Simulation summary

We ran B2GP-PLYP-D3(BJ)//ωB97X-D3(BJ) on gaseous Co(SiCl3)⁻ (quartet, anion of: (trichlorosilyl)cobalt) (remark: the doublet is spin-contaminated, so the true gap may differ much; a ground state's spin is unsure) and found that its electronic energy of the doublet relative to the quartet is 0.02 eV. We ran ωB97M-V//ωB97X-D3(BJ) on gaseous Co(SiH3)⁺ (quartet, cation of: (silyl)cobalt) (remark: the doublet is spin-contaminated, so the true gap may differ much) and found that its electronic energy of the doublet relative to the quartet is 0.26 eV. We ran PBE0-D3(BJ)//ωB97X-D3(BJ) on gaseous Mo(CO)2(NH3)⁺ (quartet, cation of: amminedicarbonylmolybdenum) (remark: a ground state's spin is unsure) and found that its electronic energy of the doublet relative to the quartet is 0.08 eV. When gaseous TaCl⁺ (quartet, cation of: tantalum monochloride) is calculated with ωB97M-V//ωB97X-D3(BJ) (remark: the doublet is spin-contaminated, so the true gap may differ much), the electronic energy of the doublet relative to the quartet is 0.22 eV.